First-principles data

PET-OMAD-S (machine-learned potential) run on Tl3InTe2 (space group Cm) finished: energy of formation = -0.19 eV/atom
HISS run on Ga2S2Te (space group I4_1md, tetragonal) finished: calculated widest gap near the Fermi level = 3.458 eV, calculated gap between filled and empty levels = 3.458 eV
r2SCAN run on HfW2RuO8 (space group Cmm2), (010) surface, 10.3 Å film finished: mean distance to the nearest neighbour = 1.935 Å, distance between the film's outermost nuclei = 9.428 Å, shortest distance between two atoms = 1.813 Å
HSE06 run on BaSrPtO3 (space group C2/m), (100) surface, 12.9 Å film finished: electron affinity = 0.85 eV
HISS run on H4NI (space group P4/nmm), sheet, 1 layer finished: mean electron mass = 0.52 m_e
HSE06 run on Au3In3Sb (space group R-3) finished: density of states within about 0.4 eV of the Fermi level = 0.335 states/eV per atom
PET-OMAD-S+D3(BJ) (machine-learned potential) run on Cd5S2Se3 (100) (space group I-4m2, tetragonal), thickness t = 8.5 Å finished: surface energy = 0.58 J/m2
PBEsol run on ScCo4Sb2 (100) (space group P4_2/mnm, tetragonal), thickness t = 3.6 Å finished: surface energy = 1.60 J/m2
HSE06 run on Ga4SnSb2Te (space group I-42m), I substituting for Te, 1 in 4 finished: calculated widest gap near the Fermi level = 0.576 eV, calculated gap between filled and empty levels = 0.000 eV
vdW-DF2 run on Cr2Ga2Se3S3 (space group Cm, monoclinic) finished: hole mass (harmonic mean over directions) = 0.782 m_e, largest spin moment on one atom = 2.944 μB, energy of mixing from CrGaSe3 and CrGaS3 in the Cmc21 structure = 12.58 meV/atom
r2SCAN+rVV10 run on SiSb4Te7 (space group P-3m1), Cl substituting for Te (site 4 of 4), 1 in 28 finished: calculated gap between filled and empty levels = 0.000 eV
PBEsol run on L21 MnCo2Si, As substitutional on Si (As_Si), site fraction 1/8 finished: substitution energy = 1.34 eV
PBEsol run on Ti3Ga5 (space group Pmmm, orthorhombic), neutral Ga on the Ti site (Ga_Ti) (next to 10 Ga and 2 Ti), supercell of 32 atoms, under gallium-rich conditions finished: defect formation energy = 0.64 eV
PBEsol+DMFT run on Sr4MoAlO8 (space group Cmmm), neutral O vacancy (next to 1 Al), 28-atom cell finished: largest lasting moment of a d shell in the paramagnet = 1.752 μB, largest instantaneous moment of a d shell = 2.126 μB
r2SCAN run on Al2AsSb (010) (space group Pmc2_1, orthorhombic), thickness t = 21.7 Å finished: calculated smallest direct gap = 1.054 eV
r2SCAN+D3(BJ)-ATM run on Cs3TaO4 (100) (space group I-42m, tetragonal), thickness t = 9.2 Å finished: electron affinity = 1.65 eV
LDA run on NbMo7 (space group R-3m, rhombohedral), neutral Mo vacancy defect (v_Mo) (site 3 of 3), supercell of 32 atoms, under molybdenum-rich conditions (remark: doubtful: it includes the strain energy of another functional's geometry) finished: defect formation energy = 3.83 eV
WC run on SrPbH6 (space group R-3, rhombohedral) finished: density of states within about 0.4 eV of the Fermi level = 0.114 states/eV per atom
r2SCAN-L run on MgY2HfO6 (space group R3, rhombohedral), neutral Y on the Hf site (Y_Hf), periodic cell with 40 atoms finished: net spin moment of the cell = 1 μB, largest spin moment on one atom = 0.113 μB
HSE06 run on Cd5ZnSe5Te (space group P1, triclinic), Cl substitutional on Se (Cl_Se) (site 2 of 5), site fraction 1/10 finished: calculated widest gap near the Fermi level = 1.334 eV, calculated gap between filled and empty levels = 0.000 eV
vdW-DF-cx run on MgGa2Se3Te (space group C2, monoclinic) finished: mean electron mass = 0.19 m_e
r2SCAN run on MoPtNi4 (space group F-43m, cubic), Cu substitutional on Ni (Cu_Ni), site fraction 1/16 finished: lattice constant a = 6.581 Å, mean distance from the doped site to its 6 nearest neighbours = 2.332 Å, change in volume per atom = 0.402 %
r2SCAN+SOC run on YHf2Rh3 (space group P4/mmm, tetragonal) finished: density of states within about 0.2 eV of the Fermi level = 0.738 states/eV per atom
PET-OMAD-S (machine-learned potential) run on La2Pd6Sn (space group P-3m1, trigonal) finished: elastic constant C44 = 14.93 GPa, Poisson's ratio (Hill average) = 0.384, longitudinal speed of sound in a polycrystal = 3.838 km/s, transverse speed of sound in a polycrystal = 1.667 km/s, elastic Debye temperature = 208.3 K